First-principles data

## first-formed intermediate in the aqueous reaction of H$_3$PO$_4$ with the SiO$_2$ model cluster SiF$_3$-OSi(OH)$_3$ that cleaves the silicon–oxygen bond, 4 further explicit waters, etchant at 1 mol/L, associative path; at this point: adduct
B3LYP-D4/C-PCM results
Si–O_LG distance (LG: leaving group): 1.653 Å

## the reaction Ir(EtCp)(cod)* → Ir(cyclo[CCH2CH2CHCHCH2CH2CH])(EtCp)* + H* on Ir(211) precovered with 5.5 H per nm², 1.82 nm² cell, cod: 1,5-cyclooctadiene
harmonic transition-state theory on r2SCAN+rVV10//rev-vdW-DF2 results
remark: the same calculation in rev-vdW-DF2 missed its lab check on clean surfaces' barriers; an adsorbate's ring lies on the surface, and has nearly left its metal; the barrier may be far too high, as the path may not begin at the reactant's lowest pose; may be too fast, as any rise to the separated fragments isn't counted
200 °C forward rate constant, log10(k/s⁻¹): 7.1
300 °C forward rate constant, log10(k/s⁻¹): 8.2
400 °C forward rate constant, log10(k/s⁻¹): 8.9

## amorphous InGaZnO_x (In/Ga/Zn molar ratio 1/4/1), O atom (of a hydroxyl; neighbours Ga at 1.87 Å (which has 4 O), In at 2.37 Å (6 O); H at 0.970 Å; 0.97 Å from the defect) at interstitial H (charge -1; as a hydroxyl; nearest metals Ga at 2.4 Å, In at 2.7 Å, Ga at 3.0 Å, Ga at 3.3 Å and Ga at 3.4 Å)
LAK on r2SCAN geometries results
remark: such values missed their lab check; a learned potential made the glass; metals trap two of the electrons, and in HSE06 such forms are almost never as stable as charge +1; includes a lasting rearrangement of the glass; the sign means little, as η is near 1
C_Q(¹⁷O): -6.54 MHz
η$_Q$: 0.94

## HF-induced Si-Br cleavage in Si(SiH$_3$)$_3$-Br (halogen-etched Si cluster model, aqueous), 6 further explicit waters, etchant at 1 mol/L, associative path
LC-ωPBE-D3(BJ)/SMD//B3LYP-D4 results
remark: this method missed its lab check; in ωB97M-V/SMD it lies below a neighboring minimum, so is no barrier from that side
ΔG(separated reactants → TS2) at 25 °C with 2 H transfers in TS2: -1.9 kJ mol⁻¹

## Si$_3$H$_8$ on the Si-terminated (10$\bar{1}$2) surface of NbSi$_2$ precovered with 5.2 I/nm², 1.53 nm² cell
r2SCAN+rVV10//rev-vdW-DF2 results
remark: the same calculation in rev-vdW-DF2 missed its lab check on clean surfaces; an adsorbed state may be short-lived; it may split as it lands; it binds differently on the clean surface
coverage-induced change in adsorption energy from the clean surface (positive if weaker): 1.05 eV

## ionization equilibrium [Au(C$_3$H$_3$O$_4$)(OH)(H$_2$O)$_2$]⁺ ⇌ H⁺ + [Au(C$_3$H$_2$O$_4$)(OH)(H$_2$O)] + H$_2$O in aqueous media, ligand, in any protonation state: malonate
PBE0-D3(BJ)/SMD//B3LYP-D4 with no outer waters and a literature proton hydration energy results
remark: the same calculation in ωB97M-V/SMD missed its lab check; the method's mean absolute error on like measurements is 4.1 log units
pKa (25 °C): -6.6

## amorphous Ga-Zn oxide (Ga:Zn = 1:1), O atom (bonded to 3 Ga; 2.88 Å from the defect) at an O vacancy holding two H (charge +2; as one H on metal and a hydroxyl; the missing O was bonded to 2 Ga and 1 Zn; nearest metals Ga at 1.8 Å, Zn at 2.2 Å, Ga at 2.9 Å, Zn at 3.1 Å and Ga at 3.2 Å)
HSE06 on r2SCAN geometries results
remark: such values missed their lab check; a learned potential made the glass
C_Q(¹⁷O): 5.78 MHz

## the reaction CF2C(O)CHC(CF)O* → CC(O)CHC(CF2)O* + F* on Al/Cu-terminated θ-CuAl2(101)
RPBE//rev-vdW-DF2 results
remark: not checked against measurements
reaction energy for separately adsorbed reactants and products: -2.06 eV

## a single Bi adatom on bare InP(110)
transition-state theory on r2SCAN+rVV10 results
remark: this method missed its lab check on barriers; a lower route may have been missed
hopping rate per path in the easiest direction at 25 °C: 450000 s⁻¹
hopping rate per path in the easiest direction at 100 °C: 9.3e+06 s⁻¹
hopping rate per path in the easiest direction at 250 °C: 2.9e+08 s⁻¹
hopping rate per path in the easiest direction at 400 °C: 1.9e+09 s⁻¹

## gas-phase oxidative-addition intermediate (reactants PtCl2(CO) + GeH4, product PtH(GeH3)Cl2(CO)), singlet, with both the old and the new bonds
ωB97X-D3(BJ) results
S − S(separated reactants) at 298 K and 1 bar: -135.3 J/(mol K)
sum of Hirshfeld atomic charges Σq over the fragment from reactant 1: -0.18 e

## interstitial O near the interface of HfO$_2$/SiO$_2$ on Si(110), 0.7 Å into the amorphous SiO2 from interface 1, the upper (110) face of Si against SiO2, bonded to 2 Si at charge 0, bonded to 2 Si at charge -2
TASK results
remark: one site in one model; one charge is only metastable; its rebonding leaves an atom further out short of a bond; the defect moves or rebonds away from this site; its depth differs with its charge; the same calculation in HSE06 missed its lab check
thermodynamic transition level ε(0/-1) relative to the Si valence band maximum: 4.07 eV
thermodynamic transition level ε(0/-2) relative to the Si valence band maximum: 2.53 eV

## rhenium (P6$_3$/mmc), N diffusing interstitially, at the highest saddle for diffusion in three dimensions, N next to 4 Re
r²SCAN results
shortest nitrogen-rhenium distance: 1.86 Å
distance from N to the nearest ideal Re lattice site: 1.43 Å
N jump distance: 1.65 Å

## a-Si$_3$N$_4$ whose surface holds 4.3 F and 4.3 NH per nm², surface N atom (bonded to H and 2 Si, and to Al of the adsorbate; 0.8 Å below the adsorbate-free surface's top heavy atom) beside intact adsorbed AlCl3, coverage 0.86 per nm²
PBEsol ΔSCF on r2SCAN+rVV10 geometries results
remark: its lab check passed, but had no case like this; one small patch, and a learned potential made the glass; the surface is metastable, as it has a lower form
N 1s binding energy (referenced to the vacuum level of the adsorbate-free surface, calibrated to one measured line): 403.97 eV
N 1s BE shift from the substrate signal: 1.03 eV

## C-type yttria, pair made of N substituting for O and N substituting for O (NO–NO), charge +3, spin 1/2, about C1 symmetry, nucleus: N with 1 N at 1.18 Å and 3 Y at 2.42 to 2.78 Å, part of the defect, 1.18 Å from the atom with the most spin
PBEsol on HSE06 geometries results
a$_{iso}$(¹⁴N): 2.70 MHz
dipolar hyperfine coupling T of ¹⁴N (A∥ = A$_{iso}$ + 2T): 21.0 MHz
¹⁴N nuclear quadrupole coupling constant: 4.60 MHz
spin density integrated over the atom's Voronoi cell: 0.404 electrons

## amorphous InGaZnO_x (In/Ga/Zn molar ratio 3/2/1), In atom (bonded to 6 O; 2.60 Å from the defect) at interstitial H (charge -1; as a hydroxyl; nearest metals In at 2.6 Å, In at 2.6 Å, Ga at 2.7 Å, In at 2.7 Å and Ga at 3.0 Å)
r²SCAN results
remark: such values missed their lab check, which had only other elements; a learned potential made the glass; it may ionize in a larger cell; metals trap two of the electrons, and in HSE06 such forms are almost never as stable as charge +1
C_Q (e²qQ/h) of ¹¹⁵In: 198 MHz
η$_Q$: 0.67

## the reaction Mo((CH3)3CN)2(N(CH3)2)2* → Mo((CH3)3CN)2(N(CH3)2)* + N(CH3)2* on Mo(321) precovered with 16.2 B per nm², 1.67 nm² cell
harmonic transition-state theory on optB88-vdW//rev-vdW-DF2 results
remark: the same calculation in rev-vdW-DF2 missed its lab check on clean surfaces' barriers; may be too fast, as any rise to the separated fragments isn't counted
reactive sticking coefficient at 300 °C (log10): 0.0

## SiH$_2$Cl$_2$ adsorbed on Ni/Si-terminated NiSi(111) precovered with 1.9 (EtCp) per nm², 1.54 nm² cell
RPBE//rev-vdW-DF2 results
remark: the same calculation in rev-vdW-DF2 missed its lab check on clean surfaces; an adsorbed state may be short-lived
binding energy to the surface (negative if bound): 0.31 eV

## In-Zn-O in the amorphous phase (In:Zn at. ratio 1:1), O atom (bonded to 1 In and 2 Zn; 3.43 Å from the defect) at an O vacancy (charge +2; the missing O was bonded to 1 In and 3 Zn; nearest metals In at 1.9 Å, Zn at 2.2 Å, Zn at 2.6 Å, Zn at 3.0 Å and Zn at 3.3 Å)
LAK on r2SCAN geometries results
remark: such values missed their lab check; a learned potential made the glass; includes a lasting rearrangement of the glass
C_Q(¹⁷O): 3.61 MHz

## amorphous InGaZnO4 with 6.9 OH per nm², band of the Si-H stretch of SiH2 bonded to N and O (the lower in wavenumber of 2 such; one mode per cell) at the reacting site before the step O-H* + O-SiH2(NEt2)* → (O)2SiH2* + HNEt2 (earlier: SiH2(NEt2)2 binds at O-H and loses NEt2 as HNEt2), 1.2 nm² cell
rev-vdW-DF2 results
remark: such values missed their lab check in r2SCAN+rVV10; one small patch, and a learned potential made the glass
ν̃_harm: 2067 1/cm

## rhodium metal (Fm$\bar{3}$m), solute element Ru at the (111)-oriented free surface, unreconstructed, with the B step (close-packed, with a triangular microfacet), on the vicinal (332) surface with terraces 12.3 Å wide, one Ru per 8.0 Å of step, with Ru in place of a step-edge Rh atom
RPBE on rescaled PBEsol geometries results
remark: relaxed with another moment than this method's
Ru site moment, m(Ru): 0.0 μB

## Dy2O3 (Ia-3), interstitial Ar
DD-RSH-CAM results
remark: this charge state isn't settled
nearest-neighbor Ar-O distance (charge state +3): 2.45 Å
nearest-neighbor Ar-Dy distance (charge state +1): 2.53 Å
nearest-neighbor Ar-O distance (charge state 0): 2.54 Å
nearest-neighbor Ar-O distance (charge state -1): 2.52 Å
nearest-neighbor Ar-O distance (charge state -2): 2.50 Å

## wurtzite GaN (P63mc), Li on Ga's site next to S on N's site, charge 0, spin 1/2, about Cs symmetry, nucleus: S with 3 Ga at 2.23 to 2.25 Å and 1 Li at 2.25 Å, part of the defect, 3.19 Å from the atom with the most spin
PBEsol on HSE06 geometries results
e²Qq/h of ³³S: 9.16 MHz
spin density integrated over the atom's Voronoi cell: 0.029 electrons

## Ge(111) with a monolayer of H (one on each outermost Ge atom), etch step (*Ge)SiBr3 + HF(g) → *GeH + SiBr3F(g) (HF breaking the last Si-Ge back bond), 1.25 nm² cell
transition-state theory on HSE06-D3(BJ)//r2SCAN+rVV10 with a ωB97M-V cluster correction results
remark: r2SCAN+rVV10 missed its lab check on barriers
log10 of the reaction rate per free site in s⁻¹ from the gas phase at 1 Torr and 25 °C: -28.2
log10 of the reaction rate per free site in s⁻¹ from the gas phase at 1 Torr and 250 °C: -15.0
log10 of the reaction rate per free site in s⁻¹ from the gas phase at 1 Torr and 600 °C: -7.8
log10 of the rate constant in s⁻¹ for reaction from the adsorbed state at 25 °C: -22.0
log10 of the rate constant in s⁻¹ for reaction from the adsorbed state at 250 °C: -7.8

## amorphous Al$_2$O$_3$ layer on beta-Ga$_2$O$_3$($\bar{2}$01), O atom (bonded to 1 H at 1.00 Å and 2 Al at 1.76 to 1.80 Å; bonded to the added H; 1.2 Å into the amorphous Al2O3 from the interface) at an O vacancy with added H (charge +3; 1.6 Å into the amorphous Al2O3 from the interface) in a stack
r2SCAN ΔSCF on HSE06 geometries results
remark: atoms' shifts narrowly missed their lab check; one small model of the interface; the glass has partly ordered; includes a wider rearrangement of the stack; atoms move off their sites; the passivant doesn't stay bonded at the defect
O 1s binding energy shift with respect to the same atom without the defect: 2.56 eV

## O vacancy near the interface of a Hf$_{0.5}$Zr$_{0.5}$O$_2$ and SiO$_2$ bilayer on Si(001), Hf$_{0.5}$Zr$_{0.5}$O$_2$ outermost, 2.6 Å into the amorphous SiO2 from interface 4, the lower (001) face of Si against SiO2, at a site bonded to 2 Si, Fermi level at the VBM of Si, against O2 molecules
HISS results
remark: one site in one model; not converged with the cell's size; not checked against measurements
formation energy of the +1 charge state: 6.79 eV

## gaseous Ru(acac)2(cod)⁻, anion of: bis(acetylacetonato)(1,5-cyclooctadiene)ruthenium
ωB97M-V//ωB97X-D3(BJ) results
spin degeneracy of the electronic ground state: 2

## gallium antimonide (F$\bar{4}$3m), Ga primary knock-on atom (PKA), bonded to 4 Sb, 144-atom cell at 0 K, kicked along [0.27 -0.77 1], 48° from pointing at a bonded neighbour, on a line that passes 1.1 Å from the Ga atom 4.2 Å ahead, one trajectory after a recoil of 7.57 eV
r2SCAN molecular dynamics results
ΔE$_{pot}$ at 5.19 fs (relative to the pristine crystal): 0.20 eV
ΔE$_{pot}$ at 7.68 fs (relative to the pristine crystal): 0.41 eV
ΔE$_{pot}$ at 12.78 fs (relative to the pristine crystal): 0.99 eV
ΔE$_{pot}$ at 18.13 fs (relative to the pristine crystal): 1.67 eV
ΔE$_{pot}$ at 26.81 fs (relative to the pristine crystal): 2.37 eV
ΔE$_{pot}$ at 39.38 fs (relative to the pristine crystal): 2.48 eV

## aqueous [CeF4(H2O)3]⁻ + F⁻ ⇌ [CeF5(H2O)]²⁻ + 2 H2O
PBE0-D3(BJ)/SMD//B3LYP-D4 with 12 explicit outer waters results
remark: the same calculation in ωB97M-V/SMD missed its lab check; the method's mean absolute error on like measurements is 3.3 log units
log K for binding at 25 °C: -1.3

## diamond (carbon), pair made of Ge on a lattice site and an interstitial H atom (Ge$_{\mathrm{C}}$–H$_{\mathrm{i}}$), net spin 0 μB at charge +1 and 1 μB at charge 0
HISS results
remark: it has rearranged away from the named sites; the pair isn't bound at some charges; this method missed its lab check
(0/1+) donor level above the valence band: 1.68 eV
(0/1+) donor level below the conduction band: 4.34 eV

## ordered Hf$_{0.5}$Zr$_{0.5}$O$_2$ (Pc), pair made of C substituting for O and Ta substituting for Hf (CO–TaHf), polar orthorhombic phase, Hf and Zr in alternate (001) planes, charge +3, on the O site with 2 Hf at 2.04 to 2.13 Å and 1 Zr at 2.17 Å, atom: O with 1 C at 1.51 Å, 1 Ta at 2.05 Å, 1 Zr at 2.35 Å and 1 Hf at 2.65 Å, 1.5 Å from the defect
r²SCAN results
ground-state q$_{Bader}$(O): -1.16 e
shift in the QTAIM atomic charge of O from its value in the defect-free crystal: 0.16 e

## (100) HfF$_4$ surface, ligand transfer F* + CH3COOH → CH3COO* + HF, which hands CH3COO to a top Hf atom (originally bonded to 6 F), 1.52 nm² cell
HSE06-D3(BJ)//r2SCAN+rVV10 results
remark: not checked against measurements
initial-state adsorption energy E$_{ads}$ (negative values indicate binding): -1.76 eV
reaction energy to the adsorbed products, referenced to the separated reactants, excluding desorption: -0.82 eV
ΔE$_{rxn}$ (separated reactants → separated products, lowest-energy surface configuration found): -0.79 eV

## Hf(NH$_3$)F$_3$* → Hf(NH$_2$)F$_3$* + H* on Hf/N-terminated HfN(100)
rev-vdW-DF2 results
remark: the barrier may be too low, as DFT didn't follow the whole path
nitrogen-hydrogen distance in the activated complex (bond being broken): 1.23 Å
abs(ν$_{imag}$) at the TS, rigid slab: 887 1/cm
net Bader charge on the adsorbate in the activated complex: -0.66 e
zero-point energy contribution to the forward activation barrier: -0.12 eV